Simulation summary

formula, space group, system, method, remark, result
"Al₀.₆₇Sc₀.₃₃N (wurtzite), Gd content 12.5% of cation sites", -, "zero pressure, single Al₂₆Sc₁₆Gd₆N₄₈ SQS realization, lowest switching path found with all atoms free to move independently, 48 f.u.", r2SCAN+rVV10, 4f levels left out, transition-state cell volume normalized per cation site 24.77 Å^3; ratio of lattice constants c/a at the transition state 1.446; calculated band-gap energy (at the transition state) 2.57 eV
gas-phase dissociative ionization e⁻ + SiMe3(OiPr) → SiMe2(OiPr)⁺ + CH3 + 2 e⁻, -, -, B2GP-PLYP-D3(BJ)//ωB97X-D3(BJ), not checked against measurements, thermodynamic threshold energy at 0 K 9.65 eV
β-Si3N4, P63/m, "Rh on Si's site, net spin 3 μB at charge -2 and 2 μB at charge -3, in a metastable form at charge -3", r2SCAN, a lower electronic state was found; one charge is never the lowest (negative U); such energies were too low in their lab check, "E_abs for electron photoemission to the conduction band from q = -3 (vertical) 2.44 eV; vertical emission energy for radiative hole capture at charge state -3 2.55 eV; vertical excitation energy from the VBM to the defect level, initial charge state -2 4.95 eV"
one added water molecule (whole or as two hydroxyls) in amorphous In-Zn oxide (In:Zn = 1:2), -, "at a site beside a void where it rests at charge 0 as two hydroxyls, with O bonded to Zn at 2.07 Å, Zn at 2.09 Å, In at 2.19 Å, and O bonded to Zn at 2.17 Å, In at 2.20 Å, Zn at 2.21 Å", HISS, "a learned potential made the glass; not checked against measurements, and a related check on crystals missed; one site in one model", E(2 OH) − E(intact molecule) -0.71 eV